DFT results

formula & space group & case & method & Ru site moment, m(Ru) [μB] \\
\hline
Rh & Fm-3m & solute Ru on the (111) surface, unreconstructed, with the B step (close-packed, with a triangular microfacet), on the vicinal (332) surface with terraces 12.3 Å wide, one Ru per 8.0 Å of step, with Ru as an adatom on the terrace, in an fcc hollow & DFT-PBEsol & 0.6 \\